- amorphous InGaZnO4, Zn atom (bonded to 4 O; 3.12 Å from the defect) at an O vacancy (charge 0; the missing O was bonded to 2 In and 1 Zn; nearest metals Zn at 1.7 Å, In at 1.8 Å, In at 2.2 Å, Zn at 2.7 Å and Zn at 3.1 Å): LAK on r²SCAN geometries (remark: such values missed their lab check; a learned potential made the glass) ⁶⁷Zn C_Q -33.9 MHz